{"compound": "Cs2Te2", "space_group": "Pbam", "method": "r²SCAN+rVV10 and r²SCAN", "electron Fröhlich parameter αe": 2.97, "polaron binding energy for electrons [meV]": 33, "polaron mass for electrons [m0]": 2.4, "dimensionless Fröhlich hole–phonon coupling constant": 2.33, "h⁺ polaron binding energy [meV]": 26, "hole-polaron mass m_pol [m0]": 1.2}
{"compound": "Ba2BiScO5", "space_group": "Cmc21", "system": "conduction electrons", "method": "r²SCAN + SOC", "S (900 K, doping 1e+18 cm⁻³) [uV/K]": -715, "S (900 K, doping 1e+19 cm⁻³) [uV/K]": -516, "S (900 K, doping 1e+20 cm⁻³) [uV/K]": -318, "S (900 K, doping 1e+21 cm⁻³) [uV/K]": -122}
{"compound": "Hg2Zn2OF6", "space_group": "Fd-3m", "method": "DFT-r2SCAN", "maximum phonon frequency [cm⁻¹]": 526, "mean phonon frequency [cm⁻¹]": 232, "ΘD from the first moment of the phonon DOS [K]": 445, "width of the largest phonon bandgap [cm⁻¹]": 0, "phonon zero-point energy EZP [meV atom⁻¹]": 43.1, "constant-volume specific heat (Cv, 298 K) [J/g·K]": 0.365}
{"compound": "stannite-type Cu2ZnGeSe4", "system": "conduction electrons", "method": "r²SCAN + SOC", "remark": "The undoped crystal's own electrons and holes change the coefficient by 10 μV/K or more up to 10¹⁸ per cm³ at 300 K, up to 10¹⁹ at 600 K and up to 10²⁰ at 900 K, and the second set's often at heavier doping and lower temperature too. Those values hang on the gap, and on giving electrons and holes the same relaxation time. r2SCAN usually makes a gap too narrow. HSE06 gives these bands a gap of 0.73 eV", "S (300 K, doping 1e+18 cm⁻³) [uV/K]": -118, "S (300 K, doping 1e+19 cm⁻³) [uV/K]": -90, "S (300 K, doping 1e+20 cm⁻³) [uV/K]": -63}
{"compound": "Pb2GeS4", "space_group": "P21/c", "method": "r²SCAN and r²SCAN+rVV10", "εs": 26.1}
{"compound": "Rb2Zr(IO3)6", "space_group": "R-3", "system": "at 300 kelvin", "method": "DFT-r2SCAN", "force from third-order IFCs as % of that from second-order IFCs at classical thermal displacements": 16, "four-phonon percentage of the total scattering rate of heat-carrying phonons": 12, "off-diagonal contribution to lattice thermal conductivity in percent": 32}
{"compound": "La2IrIn8", "space_group": "P4/mmm", "method": "DFT-r2SCAN", "(1/ρ)(dρ/dT) at 300 K [% per K]": 0.34, "77 K resistivity [micro-ohm cm]": 4.6, "8 nm wire resistivity at 300 K along the best of three axes [micro-ohm cm]": 32, "current-weighted MFP at 300 K [nm]": 8.4, "τ_Drude (300 K) [fs]": 11, "Wiedemann–Franz electronic thermal conductivity at 300 K [W/mK]": 33}
{"compound": "rhombohedral BiAlO3", "space_group": "R3c", "system": "electrons", "method": "HSE06 + SOC", "S (900 K, doping 1e+18 cm⁻³) [uV/K]": -629, "S (900 K, doping 1e+19 cm⁻³) [uV/K]": -432, "S (900 K, doping 1e+20 cm⁻³) [uV/K]": -239, "S (900 K, doping 1e+21 cm⁻³) [uV/K]": -85}
{"compound": "HfTeSe", "space_group": "C2/m", "system": "at 300 kelvin", "method": "r²SCAN+rVV10", "50% quantile of the κL-weighted phonon frequency distribution [cm⁻¹]": 36, "90% quantile of the κL-weighted phonon frequency distribution [cm⁻¹]": 87}
{"compound": "SrAgSeF", "space_group": "P4/nmm", "method": "r²SCAN + SOC", "a-axis electrical conductivity per relaxation time σ/τ of the undoped material at 900 K [×10¹⁸ per Ω m s]": 0.00082, "intrinsic σ/τ along c at 900 K [×10¹⁸ per Ω m s]": 0.00041}
{"compound": "Ba2InSbSe5", "space_group": "Cmc21", "system": "conduction electrons", "method": "HSE06 + SOC", "S (300 K, doping 1e+18 cm⁻³) [uV/K]": -370, "S (300 K, doping 1e+19 cm⁻³) [uV/K]": -207, "S (300 K, doping 1e+20 cm⁻³) [uV/K]": -115, "S (300 K, doping 1e+21 cm⁻³) [uV/K]": -19}
{"compound": "YbAuSb", "space_group": "P63mc", "method": "r²SCAN + SOC", "remark": "The undoped crystal's own electrons and holes change the coefficient by 10 μV/K or more up to 10²¹ per cm³ at 300 K, up to 10²¹ at 600 K and up to 10²¹ at 900 K, and the second set's often at heavier doping and lower temperature too. Those values, of which some even have their sign reversed, hang on the overlap, and on giving electrons and holes the same relaxation time. r2SCAN can close a real gap", "intrinsic carrier concentration ni at T = 300 K [cm⁻³]": 3.7e+20, "intrinsic carrier concentration ni at T = 600 K [cm⁻³]": 8.2e+20, "intrinsic carrier concentration ni at T = 900 K [cm⁻³]": 1.6e+21}